Simulation summary

adlayer of Cp on Ni/Si-terminated NiSi(010) (axes b < a < c), supercell area of 1.16 nm² | rev-vdW-DF2 | φ (coverage 3.5 nm⁻²): 3.54 eV | average QTAIM (Bader) charge per adsorbate at 3.5 nm⁻²: -1.31 e
osmium (Os) (space group P6_3/mmc), isolated 3.02 nm thick (0001) slab, 14 ML thick | PBEsol on rescaled r2SCAN geometries (remark: this method missed its lab check on elements' work functions) | electron work function: 5.44 eV
molybdenum (Mo) (space group Im-3m), isolated 1.37 nm thick (111) slab, 15 ML thick | r²SCAN (remark: this method missed its lab check on elements' work functions) | electron work function: 4.00 eV
elemental tantalum (Ta) (space group Im-3m), isolated 0.48 nm thick (111) slab, 5 ML thick | PBEsol on rescaled r2SCAN geometries (remark: this method missed its lab check on elements' work functions) | electron work function: 3.79 eV
NiAl(110) slab, initially bare, with F surface coverage of 13.0 atoms per square nanometre, 0.92 nm² supercell | rev-vdW-DF2//r2SCAN+rVV10 (remark: a rebuilt layer, which a real surface needn't reach; r2SCAN+rVV10 missed its lab check on level shifts) | electronic work function: 4.61 eV | shift in work function (ΔΦ) caused by the surface modification: -0.28 eV
TiN(100) slab, initially bare, with O surface coverage of 11.2 atoms per square nanometre, 0.71 nm² supercell | rev-vdW-DF2//r2SCAN+rVV10 (remark: a rebuilt layer, which a real surface needn't reach; the slab may be too thin) | electronic work function: 5.71 eV | shift in work function (ΔΦ) caused by the surface modification: 2.52 eV
Cu(110) slab, initially bare, with F surface coverage of 16.7 atoms per square nanometre, 0.72 nm² supercell | r2SCAN+rVV10 (remark: a rebuilt layer, which a real surface needn't reach; this method missed its lab check on level shifts) | electronic work function: 6.35 eV | shift in work function (ΔΦ) caused by the surface modification: 1.81 eV
pseudomorphic Zr overlayer on Hf(0001), 2 atomic layers thick | r2SCAN+rVV10 (remark: the slab's magnetism may be an artefact) | work function, φ: 4.12 eV | minimum first-layer–substrate Hf distance: 3.20 Å | absolute Hirshfeld spin moment per atom of the top layer: 0.95 μ_B | first moment of the top layer's d-projected DOS relative to E_F: 1.45 eV
pseudomorphic Fe overlayer on Ir(110), 1 ML coverage | r2SCAN+rVV10 | work function, φ: 4.04 eV | minimum first-layer–substrate Ir distance: 2.50 Å | Bader atomic charge averaged over the first layer: 0.62 e | absolute Hirshfeld spin moment per atom of the top layer: 3.43 μ_B | first moment of the top layer's d-projected DOS relative to E_F: -1.85 eV
initially bare Pt(111), after adsorbing 5.0 O per nm², 0.80 nm² cell | r2SCAN+rVV10 (remark: r2SCAN+rVV10's magnetism here may be an artefact; this method missed its lab check on level shifts) | electronic work function: 6.06 eV | shift in work function (ΔΦ) caused by the surface modification: 0.27 eV
Cu adatom on free-standing 1L 1H-TaS2 with one top-face S atom exchanged for O, deposited from above, final relaxed position, 48 atoms in the periodic sheet | rev-vdW-DF2 | work function on the adatom side of the sheet: 5.69 eV
atomic H adsorbed on Ni-terminated δ-Ni2Si(100) (axes b < a < c), supercell area of 1.05 nm² | rev-vdW-DF2 | φ (coverage 1.0 nm⁻²): 5.00 eV | average QTAIM (Bader) charge per adsorbate at 1.0 nm⁻²: -0.22 e | φ (coverage 3.8 nm⁻²): 5.20 eV | average QTAIM (Bader) charge per adsorbate at 3.8 nm⁻²: -0.21 e | φ (coverage 7.6 nm⁻²): 5.42 eV | average QTAIM (Bader) charge per adsorbate at 7.6 nm⁻²: -0.32 e
one Ag atom on a free-standing graphene membrane with a N-substituted one-ring nanopore (6 C atoms missing, 6 rim atoms replaced by N), initial adsorption site, periodic layer of 66 atoms per supercell | r2SCAN+rVV10 | work function on the adatom side of the sheet: 3.99 eV
NO adsorbed on Al/Rh-terminated RhAl(110), supercell area of 1.01 nm² | rev-vdW-DF2 | φ (coverage 1.0 nm⁻²): 5.28 eV | average QTAIM (Bader) charge per adsorbate at 1.0 nm⁻²: -0.83 e | φ (coverage 4.0 nm⁻²): 5.20 eV | average QTAIM (Bader) charge per adsorbate at 4.0 nm⁻²: -0.90 e | φ (coverage 5.9 nm⁻²): 4.95 eV | average QTAIM (Bader) charge per adsorbate at 5.9 nm⁻²: -0.70 e
adlayer of dmap on Ni(111), 1.32 nm² cell, dmap: 1-dimethylamino-2-propoxide | rev-vdW-DF2 (remark: a forced packing, past saturation) | φ (coverage 4.5 nm⁻²): 3.41 eV | average QTAIM (Bader) charge per adsorbate at 4.5 nm⁻²: -0.53 e
TaAs (space group I41md), free-standing 1.8 nm thick (112) film, 16 atomic layers, unlike faces with the top one Ta-terminated | r²SCAN (remark: this method missed its lab check on elements' work functions; magnetic here, unlike the bulk, perhaps spuriously) | work function Φ averaged over both faces: 4.18 eV